Simulation summary

- RbCrH2O (Ama2): HSE calculated energy gap 3.14 eV
- Mn2FeMoO6 (R3): r²SCAN+U enthalpy of formation -1.93 eV atom⁻¹